Simulation summary

Compound & Symmetry & System & Method & Remark & Result \\
\hline
In₂Ga₂BAs₅ & Cm & uniaxial [100] strain of +2% & r2SCAN meta-GGA & - & mean atomic volume 23.1 A^3/atom \\
C₂₀H₁₀N₄S₂ & P1̄ & P = 1 GPa & HSE06+D3(BJ) & doubtful: the cell isn't fully relaxed & computed minimum direct band gap 1.387 eV \\